According to mTASK, neutral Ca_i in tetragonal Cu2Ca3O4Br2 (I4/mmm, tetragonal) (cell size N_atoms = 33) has a density of electronic states g(E) within roughly 0.4 eV on either side of the Fermi level of 0.109 states/eV per atom.
According to HSE06, HfAlC2 (P4/mmm) has a density of electronic states g(E) within roughly 0.4 eV on either side of the Fermi level of 0.454 states/eV per atom.
At the PBEsol level, rhombohedral Ru2ZnCa7O12 (R32, rhombohedral) (remark: doubtful) shows a density of electronic states g(E) within roughly 0.4 eV on either side of the Fermi level of 0.310 states/eV per atom.
At the TM level, neutral Va_Si in orthorhombic TiHfSi (Pnma, orthorhombic) (cell size N_atoms = 24) shows a density of electronic states g(E) within roughly 0.4 eV on either side of the Fermi level of 0.972 states/eV per atom.
At the rev-vdW-DF2 level, Re_Ti in rock-salt TiC (Fm-3m, cubic) (6.25% Re doping) shows a density of electronic states g(E) within roughly 0.4 eV on either side of the Fermi level of 0.271 states/eV per atom.
At the r2SCAN level, Ru substituting for Ir (4-fold site) in Sc2VIr5B2 (P4/mbm) (1 in 20) shows a density of electronic states g(E) within roughly 0.4 eV on either side of the Fermi level of 0.331 states/eV per atom, a spin polarization near the Fermi level of 52.38 % and a max. atomic spin moment ms of 1.170 μ_B.
According to optB88-vdW, tetragonal Ni4Ti (I4/m, tetragonal) has a density of electronic states g(E) within roughly 0.4 eV on either side of the Fermi level of 1.257 states/eV per atom.
At the BEEF-vdW level, orthorhombic Sn3Zn5Sr2 (Cmm2, orthorhombic) shows a density of electronic states g(E) within roughly 0.4 eV on either side of the Fermi level of 0.288 states/eV per atom.